DFT results

homoepitaxial Cu adatom at a close-packed step of Cu(100), Ni solute atoms sitting in every other site of the step edge by RPBE (remark: the same calculation in r2SCAN+rVV10 missed its lab check on barriers; the added element's arrangement is assumed) => upper-terrace diffusion barrier (hopping) 0.511 eV, energy barrier for hops parallel to the step, at its lower edge 0.326 eV, downhill hopping barrier across the step, from the upper edge 0.615 eV, Ehrlich–Schwoebel barrier for hopping (step-descent saddle energy minus terrace saddle energy) 0.007 eV, descent saddle-point energy for the exchange mechanism, relative to the upper-edge adsorption site 0.601 eV, Schwoebel barrier for exchange at the step edge (descent saddle less terrace saddle) -0.008 eV